Simulation summary

r2SCAN meta-GGA run on DyBi2O4I (space group P4/mmm) finished: energy of formation = -2.10 eV/atom
vdW-DF3-opt2 run on Ba3Al2C3 (barium aluminum carbide) (space group P-62m) finished: energy of formation = 0.24 eV/atom
HSE06 hybrid DFT run on Zn2GaO2N (space group P3m1) finished: energy of formation = -1.20 eV/atom
r2SCAN+rVV10 run on SbAsTe3 (space group C2/m) finished: energy of formation = -0.05 eV/atom
r2SCAN meta-GGA run on ordered Sc3Ru4In0.8Ga0.2 (space group I4/m) finished: energy of formation = -0.47 eV/atom
HSE06 hybrid DFT run on La2HfO5 (lanthanum hafnium oxide) (space group Pnma) finished: energy of formation = -3.61 eV/atom
r2SCAN meta-GGA run on Al2O3 (space group P-3m1) finished: energy of formation = -3.25 eV/atom; vs lab value: Al2O3 (phase not stated): formation enthalpy = -400 kcal/mol (approximate value)
r2SCAN+rVV10 run on InAs2Se6 (space group C2/c) finished: energy of formation = -0.15 eV/atom
r2SCAN meta-GGA run on Nb2Mn3Ni intermetallic (space group P6_3/mmc) finished: energy of formation = -0.09 eV/atom
r2SCAN meta-GGA run on LuCu4Sc3O4Se4 (space group P4mm) finished: energy of formation = -2.04 eV/atom
r2SCAN meta-GGA run on beta-iron tetraphosphide (space group C2/c) finished: energy of formation = -0.35 eV/atom
r2SCAN meta-GGA run on Cu2BeSiSe4 (space group Pc) finished: energy of formation = -0.51 eV/atom
HSE06 hybrid DFT run on Mg12SeS22 (space group P-3) finished: energy of formation = -1.05 eV/atom
r2SCAN+rVV10 run on CsZnPbSb (cesium zinc lead antimonide) (space group I4/mmm) finished: energy of formation = -0.26 eV/atom
r2SCAN+U run on W5SbO18(NO2) (space group C2) finished: energy of formation = -1.83 eV/atom
r2SCAN+U+rVV10 run on AlTiCl6 (aluminum titanium chloride) (space group P-31m) finished: energy of formation = -1.78 eV/atom